According to DFT (LDA), a (0001)-cut slab of alumina (ca. 13 Å thick, outermost aluminum exchanged for indium) has an EA of 2.81 eV. At the DFT (PBEsol) level, the (110) facet of cubic scandium nitride (12.7 Å thin film) shows an EA of 3.24 eV. At the RPBE level, the (010) facet of GeN₂OSi in Cm (7.5 Å thin film) shows an EA of 4.67 eV. According to DFT (PBE), a sheet of 3R-WS2 in R3m (4 layers) (remark: doubtful) has an EA of 3.73 eV. At the DFT (LDA) level, the (100) facet of ordered InAs₀.₆Sb₀.₄ in I4̄m2 (4.4 Å thin film) shows an EA of 3.99 eV. At the DFT (PBEsol) level, the (101̄0) facet of cinnabar-type mercury selenide in P3₁21 (13.5 Å thin film) shows an EA of 4.75 eV. At the DFT (r2SCAN) level, a freestanding sheet of PbSSeSn (remark: doubtful) shows an EA of 2.51 eV. According to DFT (LDA), a neutral sulfur-on-selenium antisite in a sheet of ordered GaSe₀.₅S₀.₅ (supercell of 48 atoms) has an EA of 4.07 eV. According to DFT (LDA), the (110) facet of chalcopyrite magnesium silicon nitride (4.9 Å thin film) has an EA of 3.18 eV. At the r2SCAN+SOC level, the (110) facet of clausthalite (lead selenide) (8.6 Å thin film) shows an EA of 3.81 eV. When PbSe (Fm-3m) is measured, the electron affinity is 4.2 eV. At the rev-vdW-DF2 level, the (110) facet of gallium antimonide-I (10.8 Å thin film) shows an EA of 4.29 eV. In experiments on it, the electron affinity is 4.06 eV (single crystal, (110) face, photoelectric threshold minus gap). According to PBEsol+D3(BJ), the (112̄0) facet of Al₂As₅GaIn₂ in R3m (6.2 Å thin film) has an EA of 4.72 eV. According to DFT (r2SCAN), a sheet of BiSb3Se4Te2 has an EA of 4.71 eV. At the DFT (r2SCAN) level, the (001) facet of Ca₂N₃V in C2/c (11.5 Å thin film) shows an EA of 2.69 eV. According to WC, a sheet of Sb2Se2Te has an EA of 4.90 eV. At the rev-vdW-DF2 level, the (112̄0) facet of AlAsIn₂P₂ in P3m1 (6.2 Å thin film) shows an EA of 4.81 eV. According to HSEsol, a freestanding sheet of SSb₄Se₂Te₃ in Cm (thickness 1 layer) (remark: doubtful) has an EA of 4.12 eV. At the DFT (PBE) level, the (10-10) surface of wurtzite CdTe in P63mc (8.1 Å film) shows an EA of 3.95 eV. In experiments on CdTe (cubic, F-43m), the electron affinity is 4.28 eV. At the DFT (PBEsol) level, the (112̄0) facet of AgIrLa₂Sb₂ in R3m (7.1 Å thin film) shows an EA of 3.40 eV. According to PBE+U, the (001) facet of ordered Zr₀.₅Ti₀.₅O₂ in P2₁2₁2 (11.4 Å thin film) has an EA of 1.95 eV. According to WC, the (11-20) surface of wurtzite GaAs in P63mc (4.0 Å film) has an EA of 3.66 eV. In experiments on GaAs (cubic, F-43m), the electron affinity is 4.07 eV. At the DFT (LDA) level, a freestanding sheet of SSeZr in C2/m (thickness 1 layer) shows an EA of 5.57 eV. According to PBE+D3, a freestanding sheet of gallium selenide (biaxially strained in-plane by +2%) has an EA of 4.13 eV. At the HSE06@PBE level, a freestanding sheet of 2H-tungsten ditelluride in P6₃/mmc (4-layer) (remark: doubtful: the step to a band edge, which was taken from another method's bands, may not hold here) shows an EA of 3.39 eV.